First-principles data

Within HSE06 on r2SCAN geometries, an added germanium atom in sp²-hybridized amorphous BN (charge +2, Fermi level at the gap centre, ⟨lowest-energy site⟩ averaged over the simulation cells) (remark: not checked against measurements; the glass is a bond-switching model; the glass settled further in some cells) is found to have a solution energy relative to a free Ge atom of -3.10 eV. An O atom (of a hydroxyl; neighbours In at 2.18 Å (which has 5 O), In at 2.20 Å (6 O), Zn at 2.38 Å (5 O); H at 0.998 Å; 1.0 Å from the defect) at interstitial H (charge +1; as a hydroxyl; nearest metals Zn at 2.4 Å, Ga at 2.4 Å, In at 2.4 Å, In at 2.5 Å and Zn at 2.6 Å) in amorphous 5:1:3 indium-gallium-zinc oxide (broadening of 1 eV, energy axis shifted so the ZnO peak matches experiment) was studied in r2SCAN with half a core hole (remark: such values missed their lab check; a learned potential made the glass), where its O K-edge absorption onset at a cross section of 0.25 Mb equals 533.06 eV, its spectral centroid E$_c$ of the oxygen K-edge absorption in the range 528 to 548 eV equals 539.77 eV, its location of the 1st of 3 maxima in the O K-edge absorption cross-section equals 535.3 eV, its O K-edge photoabsorption peak location (no. 2 of 3) equals 539.1 eV and its E$_{peak}$ (O K-edge absorption, peak 3 of 3) equals 540.6 eV. Within LAK on r2SCAN geometries, an O atom (bonded to 1 In and 3 Zn; 3.47 Å from the defect) at interstitial H (charge +1; as a hydroxyl; nearest metals Zn at 2.4 Å, Zn at 2.4 Å, Zn at 2.5 Å, Zn at 2.6 Å and Zn at 2.7 Å) in amorphous In-Zn oxide (In:Zn = 1:5) (remark: such values missed their lab check; a learned potential made the glass; includes a lasting rearrangement of the glass) is found to have a ¹⁷O C_Q of -2.92 MHz. a shorted FeCAP made of (001)-oriented Pca21 Hf$_{0.5}$Zr$_{0.5}$O$_2$ and (111)-oriented, titanium-terminated TiN electrodes (8 cation planes thick, ordered alloy, rock-salt TiN strained to fit the film, single domain, polarization counted from cubic fluorite, with Al in place of all the outermost cations and 1/2 O removed for each outermost cation at its top interface, polarized away from the top interface) was studied in r2SCAN+rVV10 (remark: not checked against measurements; the film became distorted at an interface), where its out-of-plane electric field E$_{film}$ (negative if opposed to the polarization P) equals -6.7 MV/cm. Within r2SCAN+rVV10//rev-vdW-DF2, the reaction SiH2Cl2* → SiH2Cl* + Cl* on Ni-terminated δ-Ni2Si(100) (axes b < a < c) precovered with 5.7 Cl per nm² (slab area 1.05 × 10⁻¹⁴ cm² per cell) (remark: the same calculation in rev-vdW-DF2 missed its lab check on clean surfaces' barriers; the layer rearranges into a higher form than its reference, and a lower one may exist; the barrier may be too high, as the path starts above the reactants' lowest state) is found to have an activation barrier relative to the adsorbed reactant of 0.83 eV. a Si dangling bond back-bonded to three Si atoms near the HfO$_2$/Si(001) interface (0.7 Å into the Si from interface 2, the lower (001) face of Si against HfO2, total charge 0, reaction: Si• + HCl → Si-Cl + H) was studied in LC-ωPBE (remark: one path at one site in one model; the bonds that change differ from those named; an end point may not be fully relaxed; not checked against measurements), where its reaction energy from isolated reactants to isolated products equals 0.15 eV. Within DFT-r2SCAN, an In atom (bonded to 6 O; 2.80 Å from the defect) at interstitial H (charge +1; as a hydroxyl; nearest metals Zn at 2.4 Å, Zn at 2.4 Å, Zn at 2.5 Å, In at 2.8 Å and Ga at 2.8 Å) in amorphous 1:3:6 indium-gallium-zinc oxide (remark: such values missed their lab check, which had only other elements; a learned potential made the glass; includes a lasting rearrangement of the glass) is found to have a ¹¹⁵In quadrupolar coupling constant C_Q of -78 MHz and an asymmetry η$_Q$ of the quadrupole coupling tensor of 0.88. Within HSE06 (partly with r2SCAN force constants) + T-matrix and Boltzmann transport, interstitial Ni in wurtzite AlN in P63mc (charge +1, 1 unpaired electron, no free-carrier scattering, averaged over directions) (remark: the same calculation in r2SCAN missed its lab check on dopants that give free carriers; the defect's scattering is probably a little low; leaves out scattering by the defect's spin or reorientation) is found to have a phonon thermal conductivity at 300 K and a defect density of 1 × 10¹⁷ cm⁻³ of 338 W m-1 K-1, a lattice thermal conductivity (LTC) with 1 × 10^18 defects/cm^3 at T = 300 K of 323 W m-1 K-1, a 300 K lattice thermal conductivity at a defect density of 1E19 cm-3 of 250 W m-1 K-1, a lattice thermal conductivity at 300 K for a defect concentration of 1 × 10²⁰ cm⁻³ of 115 W m-1 K-1 and a phonon thermal conductivity at 300 K and a defect density of 1 × 10²¹ cm⁻³ of 32.7 W m-1 K-1. Within r2SCAN+rVV10 on rev-vdW-DF2 geometries, an ordered monolayer of the carboxylic acid C7H5F9O2 (R-COOH → RCOO* + ½ H2, R = 1H,1H,2H,2H-perfluorohexyl) on adsorbate-free Co(0001) surface (Γ = 3.81 molecules nm⁻², 2/cell) (remark: not checked against measurements) is found to have an energy of reaction per attached molecule starting from the unfunctionalised substrate and the gas (negative if downhill) of -1.59 eV and a work function of the bare surface of 5.12 eV. Within DFT-r2SCAN, N trapped at a vacancy of O in IrO2 in P42/mnm (N next to 3 Ir and 1 O, including the vacancy's formation, N taken from NH3 with release of H2, removed O referred to the pure element) (remark: not checked against measurements) is found to have a solution energy E$_{sol}$ excluding zero-point energy of 2.94 eV and a zero-point-corrected energy of solution ΔE$_{sol}$ of 2.54 eV. Within optB86b-vdW on r2SCAN geometries, the point defect Cd$_{Zr}$ in ZrN in No. 225 (remark: not checked against measurements) is found to have a solution energy of Cd relative to bulk Cd and bulk Zr of 4.89 eV. Within DFT-PBEsol, Ga diffusion along the Σ5 (310)[001] symmetric tilt grain boundary in fcc Rh (remark: the same calculation in r2SCAN missed its lab check; may depend on the cell's width) is found to have a migration activation energy E$_m$ of interstitial(cy) Ga parallel to [001] of 1.60 eV.